{"compound": "wurtzite CdSe", "observed": "cohesive energy 108.8 kcal/mol (atomization energy per formula unit)", "method": "r²SCAN+rVV10", "crystal cohesive energy [eV per atom]": 2.74}
{"compound": "rock-salt AgBr", "space_group": "No. 225", "observed": "a = 5.77 Å (fcc)", "method": "PBEsol", "lattice constant a [Å]": 5.676}